Task: estimate the r²SCAN result for Al4S7Sr (P63, No. 173).
Answer: formation energy per atom -1.43 eV/atom